Computed values

Calculations on a C atom (bonded to 2 H, C and Ga; one of 2 alike) of intact adsorbed GaEt3 on bare monoclinic HfO2(001) (coverage 0.95 per nm²) with PBEsol ΔSCF on r2SCAN+rVV10 geometries (remark: its lab check passed, but had no case like this; the surface is metastable, as it has a lower form) yield an E_B(C 1s) (adsorbate-free surface E_vac = 0, calibrated to one experimental line) of 288.98 eV.